DFT results

monoclinic HfO2 (P21/c), C on O's site next to Mg on Hf's site, charge 0, spin 1, on the O site with 3 Hf at a mean 2.08 Å, about C1 symmetry, nucleus: Mg with 6 O at 1.99 to 2.31 Å and 1 C at 2.36 Å, part of the defect, 2.36 Å from the atom with the most spin
functional: DD-PBE0 on HSE06 geometries
remark: the ground state is unsure
net spin on the atom (in its Voronoi cell): 0.025 electrons

diamond-cubic Ge (Fd-3m), In on Ge's site next to a vacancy of Ge, at the measured lattice, charge 0, spin 1/2, about C2h symmetry, nucleus: In with 6 Ge at 2.87 to 2.90 Å, part of the defect, 2.87 Å from the atom with the most spin
functional: r2SCAN on HSE06 geometries
remark: probably depends on the cell's size; sensitive to the k-mesh
net spin on the atom (in its Voronoi cell): -0.001 electrons

4H-SiC (P63mc), B on Si's site next to vanadium (V, which isn't a vacancy) on Si's site, 4H polytype, charge -1, spin 1/2, on the hexagonal site of Si and the quasi-cubic site of Si, about C1 symmetry, nucleus: Si with 4 C at 1.87 to 1.90 Å, 3.2 Å from the atom with the most spin
functional: r2SCAN on HSE06 geometries
net spin on the atom (in its Voronoi cell): 0.010 electrons

hexagonal lanthana, Mn-on-La substitution, charge -1, spin 5/2, about C3v symmetry, nucleus: La with 7 O at 2.33 to 2.79 Å, 3.42 Å from the atom with the most spin, mean of 3 alike
functional: PBEsol on HSE06 geometries
net spin on the atom (in its Voronoi cell): 0.005 electrons